{"formula": "pristine Pt(111)", "case": "one impact of a neutral 6.8 eV Xe atom, incident angle 45° (0° = normal), undeflected path 0.88 Å from one Pt and 1.29 Å from a second, both in the top layer, sample at 0 K, depths referenced to the topmost host atom, negative outward", "xc": "r²SCAN molecular dynamics", "remark": "one trajectory, not a mean", "projectile depth d(t = 1.3 fs) [angstrom]": -4.24, "projectile depth d(t = 24 fs) [angstrom]": -3.72, "projectile depth d(t = 44.4 fs) [angstrom]": -3.26, "projectile depth d(t = 64.8 fs) [angstrom]": -2.80, "projectile depth d(t = 85.8 fs) [angstrom]": -2.35, "projectile depth d(t = 108.5 fs) [angstrom]": -1.96}
{"formula": "Si dangling bond (backed by three O) with added OH near the interface of SiO2 on Si0.75Ge0.25(110) strained to Si", "case": "at a depth of 4.3 Å in amorphous SiO2 from interface 2", "xc": "HSE", "remark": "one site in one model; the site was built around H, so may be tight; a lower structure may be missing; not checked against measurements", "passivation reaction energy (negative if exothermic) exchanging atoms with O2 molecules and H2 molecules (Fermi level at mid-gap of Si0.75Ge0.25) [eV]": -5.43, "passivation reaction energy (negative if exothermic) from H2O, releasing 1/2 H2 (Fermi level at mid-gap of Si0.75Ge0.25) [eV]": -2.81}
{"formula": "reaction 3/2 Al(CH3CH(CH2)CH3)3(g) + CoCp2(g) → CoAl(s) + 1/2 AlCp(g) + 3/2 CpH(g) + 3/2 CH3CH(CH3)CH3(g) + 3 CH3C(CH2)CH3(g)", "xc": "optB88-vdW//rev-vdW-DF2", "remark": "this method missed its lab check, putting depositions too far uphill", "ZPE-uncorrected reaction energy (electronic energies only) [eV]": -0.04, "Gibbs reaction energy at 200 °C, all gases at 1 bar each [eV]": -3.11, "Gibbs reaction energy at 300 °C, all gases at 1 bar each [eV]": -3.70, "Gibbs reaction energy at 400 °C, all gases at 1 bar each [eV]": -4.29}
{"formula": "hexagonal InN", "sg": "P6_3mc", "case": "deformation-type intrinsic stacking fault (I2) on (0001), εzz = −3% (z ∥ plane normal), enthalpy at the corresponding fixed σzz", "xc": "LDA on r²SCAN geometries", "fault-induced potential step ΔV (electron potential energy), crossing towards the cation face [eV]": -0.238}
{"formula": "F_i defect in amorphous In-Ga-Zn oxide, cation ratio In:Ga:Zn = 5:1:3", "case": "site of a three-coordinate fluoride anion at charge -1, F bound to two In atoms at 2.23 and 2.26 Å and one Zn at 2.24 Å, Fermi energy at the conduction band edge, with respect to ½F2", "xc": "HISS", "remark": "a learned potential made the glass; not checked against measurements; one site in one model", "energy required to form the defect in charge state -1 [eV]": -3.62}
{"formula": "solution reaction HF + Sn(OH)3(OSi(OH)3) → SiF(OH)3 + Sn(OH)4 (solvent: water)", "case": "in pure water, 1 M undissociated molecules, continuum solvation only", "xc": "ωB97M-V/SMD//B3LYP-D4", "remark": "checked against only a few measurements; the continuum hydrates HF too weakly", "reaction Gibbs energy ΔrG at 25 °C [kJ mol⁻¹]": -40.5, "ΔrE (electronic) [kJ mol⁻¹]": -19.6}
{"formula": "gaseous GeMe", "case": "name: methylgermanium", "xc": "PBE0-D3(BJ)//ωB97X-D3(BJ)", "remark": "not checked against measurements", "vertical IP [eV]": 7.08, "adiabatic IE [eV]": 7.02, "vertical electron affinity [eV]": 0.79, "adiabatic electron affinity Eea [eV]": 0.85, "vertical detachment energy of the anion [eV]": 0.90}
{"formula": "monoclinic ordered In0.125Al0.875N", "sg": "Cm", "case": "Cd incorporated on the In sublattice, ordered alloy", "xc": "r²SCAN", "Q_Bader(Cd), q = -1 [e]": 0.94}
{"formula": "an O vacancy in amorphous Ga2O3", "case": "Fermi level at the conduction band minimum, against ½O2", "xc": "HSE06 (relaxed in HSE06)", "remark": "a learned potential made the glass; not checked against measurements", "sample-to-sample σ of the lowest-site formation energy plus long-range migration barrier, q = +2 [eV]": 0.31}
{"formula": "amorphous InGaZnO4 of low density (5.24 g/cm³)", "case": "O atom (of a hydroxyl; neighbours Ga at 2.02 Å (which has 5 O), In at 2.06 Å (5 O); H at 0.981 Å; 0.98 Å from the defect) at interstitial H (charge +1; as a hydroxyl; nearest metals Ga at 2.5 Å, Ga at 2.6 Å, Zn at 2.6 Å, In at 2.7 Å and Ga at 2.9 Å), 1 eV broadening, energy scale calibrated to ZnO's measured peak", "xc": "LAK with a full core hole on r²SCAN geometries", "remark": "such values missed their lab check; a learned potential made the glass", "oxygen K-edge XAS onset (0.25 Mb cross-section threshold) [eV]": 532.70, "normalized first moment of the O K-edge XAS spectrum over 528–548 eV [eV]": 539.74, "energy of the absorption maximum in the single-peaked O K-edge spectrum [eV]": 540.1}
{"formula": "4H-SiC", "case": "defect pair of a Si monovacancy and F incorporated on the C sublattice, 4H polytype, charge -3, C1 symmetry, atom: the defect's F, with 1 Si as neighbours", "xc": "r²SCAN", "largest eigenvalue of the on-site force-constant matrix (all other atoms held fixed) [eV/Å²]": 27.7, "on-site IFC (intermediate axis, other atoms fixed) [eV/Å²]": 6.22, "minimum principal value of the onsite force-constant tensor Φii (all other atoms clamped) [eV/Å²]": 3.76}
{"formula": "pristine Cu(111)", "case": "bis(ethylcyclopentadienyl)ruthenium adsorbed on a full inhibitor layer of acetylacetone (enol) (bound by Hacac → C5H7O2* + ½ H2; 2.7 per nm²), 1.48 nm² supercell", "xc": "r²SCAN+rVV10", "nearest-neighbour distance from the molecule's Ru to inhibitor H [angstrom]": 3.04, "z-position of the precursor Ru relative to the top heavy atom of the undisturbed layer [angstrom]": 3.3, "net Bader charge on the adsorbed molecule [e]": 0.00}
{"formula": "gas-phase reaction HfCl4 + Si(NH2)(OSiH3)3 → Hf(NH2)Cl3 + SiCl(OSiH3)3", "case": "second reactant: a molecular model of an amino group on oxide; surface modeled: silicon oxynitride", "xc": "transition-state theory with Eckart tunneling on r²SCAN-D4//ωB97X-D3(BJ)", "remark": "not checked against measurements; the pair has a much lower bound form, so the molecule may stay on the site instead; another of the model's groups binds in the highest saddle, which may lie too low; overstated, as the saddle lies below the reactants", "base-10 logarithm of the limiting high-pressure rate constant k∞ in cm³ molecule⁻¹ s⁻¹ at 100 °C": -20.0, "base-10 logarithm of the limiting high-pressure rate constant k∞ in cm³ molecule⁻¹ s⁻¹ at 200 °C": -19.5, "base-10 logarithm of the limiting high-pressure rate constant k∞ in cm³ molecule⁻¹ s⁻¹ at 300 °C": -19.2, "base-10 logarithm of the limiting high-pressure rate constant k∞ in cm³ molecule⁻¹ s⁻¹ at 400 °C": -18.9}
{"formula": "F on O's site in amorphous In-Ga-Zn oxide (In:Ga:Zn = 4:2:3)", "case": "at an O site originally bonded to Ga at 1.80 Å, Zn at 1.89 Å, In at 2.14 Å, Fermi level at the conduction band minimum, against ½F2 and ½O2", "xc": "HISS", "remark": "a learned potential made the glass; not checked against measurements; one site in one model; the ion has left its site, so it's more like an interstitial near a neutral vacancy", "energy required to form the defect in charge state -1 [eV]": 0.57}
{"formula": "4-atom iridium cluster on the (110) surface of molybdenum", "case": "unreacted adsorbed state", "xc": "r²SCAN+rVV10", "remark": "this method missed its lab check", "energy of the heaped or upright form less the flat-lying form [eV]": 2.55}
{"formula": "the reaction RhCp(CO)2* + O* → RhCp(CO)* + CO2* on Rh(111) precovered with 10.2 O per nm²", "case": "1.57 nm² cell", "xc": "harmonic transition-state theory on rev-vdW-DF2", "remark": "this method missed its lab check on clean surfaces' barriers; may be too fast, as any rise to the separated fragments isn't counted", "base-10 logarithm of the per-site forward rate constant in s⁻¹ at 200 °C and unit coverages": 0.8, "base-10 logarithm of the per-site forward rate constant in s⁻¹ at 300 °C and unit coverages": 3.0, "base-10 logarithm of the per-site forward rate constant in s⁻¹ at 400 °C and unit coverages": 4.5}